First-principles data

According to r2SCAN+rVV10, one H2O molecule in amorphous hydrogenated silicon carbide (a-SiC:H) containing 42 at.% hydrogen (Si40C44H60 model) (at one cell's lowest site, centred 2.52 Å from the nearest atom of the undisturbed glass, closest contact H to H 1.72 Å, at rest) (remark: the glass is a bond-switching model) has a highest harmonic vibrational wavenumber of the guest in the rigid glass of 3770 1/cm, a 2nd highest harmonic frequency from the guest-only partial Hessian of 3670 1/cm, a 3rd largest harmonic wavenumber of the guest species with the host immobilized of 1580 1/cm, a 4th highest guest harmonic frequency in the frozen-host approximation of 350 1/cm, a 5th highest guest harmonic frequency in the frozen-host approximation of 320 1/cm and a 6th highest guest harmonic frequency in the frozen-host approximation of 220 1/cm.
According to r2SCAN+rVV10 on rescaled PBEsol geometries, cleavage along a (110) plane doped with Ge at Fe sites in cubic Fe [Im-3m] (4.55 Ge per nm² or 1 per 4 primitive cells of the plane, neutral cell, cut between atomic planes 1.97 Å apart) (remark: the same calculation in PBEsol missed its lab check) has an E_seg per Ge atom (bulk → relaxed cleavage surface, negative values weaken cohesion) of -0.98 eV and a change in relaxed work of separation ΔW_sep/W_sep,0 relative to the pure crystal of -11.8 %.
At the HSE06 (relaxed in HSE06) level, an O vacancy holding one H in amorphous In-Ga-Zn oxide (In:Ga:Zn = 1:3:6) (mean over sites, Fermi level at the conduction band minimum, against ½O2 and ½H2) (remark: a learned potential made the glass; not checked against measurements) shows an E_f (q = +1) of 3.41 eV.
At the r2SCAN level, interstitial bromine (Br_{i}) diffusion in hexagonal Ru [P63/mmc] (at the highest saddle for diffusion within the (001) plane, Br next to 7 Ru) shows an energy ħω of the lower of the two Br modes transverse to the diffusion path (frozen lattice) of 45 meV and an energy ħω of the higher of the two Br modes transverse to the diffusion path (frozen lattice) of 48 meV.
According to r2SCAN+rVV10, the band of the symmetric C-H stretch of CH3 bonded to N (2 modes per cell) at the reacting site after the step SiMe3(NMe2) → SiMe3* + NMe2* on bare AlN(10-10) (0.9 nm² cell) (remark: the product may have lower forms) has an average bond length for the stretching mode of 1.104 angstrom and a bond-parallel Cartesian force constant k∥ between the two bonded atoms of 26.5 eV/Å².
At the PBEsol level, a freestanding (100) thin film (t = 0.42 nm) of cubic CoAl [Pm-3m] (3 atomic layers, both faces Al-terminated, 300 K, current along [010], by projection on atomic spheres) shows a relative contribution of atomic layer 1 from the top (aluminum) to the ballistic conductance of 10.8 % and a relative contribution of atomic layer 2 from the top (cobalt) to the ballistic conductance of 78.5 %.
According to r2SCAN+rVV10, AlMe3 on Cl-terminated Ge(100)-(2×1) with one Cl per dimer atom (coverage 0.78 per nm², intact) (remark: at best metastable, as a reacted form is lower in r2SCAN+rVV10) has a net Bader charge of the adsorbate of 0.02 e and a VL shift upon adsorption of 0.19 eV.
According to LDA on r2SCAN+rVV10 geometries, a shorted PbTiO3 FeCAP (P4mm phase, (001) orientation) with MoO2-terminated SrMoO3(001) on both sides (17 cation planes thick, ending in PbO, cubic perovskite SrMoO3 strained to fit the film, abrupt single-domain model) (remark: the same calculation in r2SCAN+rVV10 missed its lab check; sensitive to the k-mesh; carriers spilled into the film in r2SCAN+rVV10, so barriers and fields reflect a pinned band edge, not the interface; includes any change in the interface's bonding) has a change in electron Schottky barrier height on polarization reversal (P away from minus toward the electrode) of 0.82 eV.
According to scalar-relativistic Hartree-Fock, an isolated pair of neutral N and Zr atoms (lowest electronic state found, head-on collision, by centre-of-mass energy) (remark: not checked against measurements) has a turning-point distance for a collision energy of 1 eV of 1.396 angstrom, a turning-point distance for a collision energy of 3 eV of 1.331 angstrom, a turning-point distance for a collision energy of 10 eV of 1.202 angstrom, a turning-point distance for a collision energy of 30 eV of 1.039 angstrom, a turning-point distance for a collision energy of 100 eV of 0.832 angstrom and a turning-point distance for a collision energy of 300 eV of 0.629 angstrom.
At the DD-RSH-CAM level, nitrogen on the oxygen site in normal spinel MgAl2O4 shows a closest nitrogen–oxygen distance, charge state +5 of 1.36 angstrom, an off-center displacement of N (charge state +5) of 1.73 angstrom, a closest nitrogen–oxygen distance, charge state +4 of 1.33 angstrom, an off-center displacement of N (charge state +4) of 1.42 angstrom, a closest nitrogen–oxygen distance, charge state +3 of 1.45 angstrom and an off-center displacement of N (charge state +3) of 1.25 angstrom.
According to transition-state theory on HSE06-D3(BJ)//r2SCAN+rVV10 with a ωB97M-V cluster correction, the etch step (*O)3ZrF + HF(g) → (*O)2ZrF2···*OH (HF adding across the Zr-O back bond; Zr in place of the reacting Si atom) on single-silanol-terminated (101) surface of α-cristobalite SiO2 with a hydroxyl density of 4.9 nm⁻² (1.63 nm² cell) (remark: r2SCAN+rVV10 missed its lab check on barriers; a lower path may exist) has a log10 of the rate of passage through the TS in s⁻¹ per free site from the gas-phase reactant at 1 Torr and 600 °C of 4.7.
According to CCSD(T)//PBE0-D3(BJ), the gas-phase reaction SnHMe3 → SnMe3 + H has a bond dissociation enthalpy at 298 K of 323.1 kJ/mol.
According to HSE06, one F atom replacing one O atom in a-InGaZnO4 at a reduced density of 5.53 g/cm³ (at an O site originally bonded to Zn at 2.07 Å, In at 2.09 Å, In at 2.15 Å, Zn at 2.17 Å) (remark: a learned potential made the glass; not checked against measurements; one site in one model) has an energy of the oxygen vacancy filling reaction with half a molecule of F2 (defect charge 0 unfilled and +1 filled, Fermi level at the conduction band minimum, negative if favoured) of -4.11 eV and an energy of the oxygen vacancy filling reaction with half a molecule of F2 (defect charge +2 unfilled and +1 filled, Fermi level at the conduction band minimum, negative if favoured) of -4.40 eV.
According to ωB97M-V//ωB97X-D3(BJ), the gas-phase ion-pair formation e⁻ + PMe2Ph → PMe2⁺ + Ph⁻ + e⁻ (remark: not checked against measurements) has a thermochemical threshold at 0 K of 10.26 eV.
At the transition-state theory on rev-vdW-DF2//r2SCAN+rVV10 level, the reaction S (adatom) + Si (top layer) → S (top layer) + Si (adatom) (an adatom's exchange into the top layer) on biaxially strained (+1.5%) clean Si(001)-(2×1) (2.44 nm² cell) (remark: not checked against measurements; a bare dimer is flat rather than buckled in some state; a higher saddle may lie on the way; a structure isn't fully relaxed; its electronic state is in doubt; on this stretched face a flat dimer may be lower; the path was followed in a higher electronic state) shows a log10 of k in 1/s for the activated step at a temperature of 400 °C of 1.7, a log10 of k in 1/s for the activated step at a temperature of 600 °C of 4.4, a log10 of k in 1/s for the activated step at a temperature of 800 °C of 6.1 and a log10 of k in 1/s for the activated step at a temperature of 1000 °C of 7.2.
At the PBEsol ΔSCF on r2SCAN+rVV10 geometries level, a surface Hf atom (bonded to 6 O, and to O of the adsorbate; 1.6 Å below the adsorbate-free surface's top heavy atom; one of 2 alike) beside intact adsorbed Si(nPr)(OMe)3 on surface-hydroxylated m-HfO2(-111) (2.3 OH_t and 2.3 OH_br per nm²) (coverage 0.76 per nm²) (remark: its lab check passed, but had no case like this; less sure for a transition metal in a compound) shows a ΔBE(Hf 4f7/2) vs. the substrate peak of 0.08 eV.